First-principles data

We ran DFT-HSE06 on the Sc_{Hf}-La_{Hf} complex in monoclinic HfO2 (charge -1, spin 1/2, about C1 symmetry) (remark: this charge is never the stable one) and found that its total net spin on hafnium atoms is -0.02 electrons, its total net spin on lanthanum atoms is 0.02 electrons, its total net spin on oxygen atoms is 1.01 electrons and its total net spin on scandium atoms is -0.01 electrons.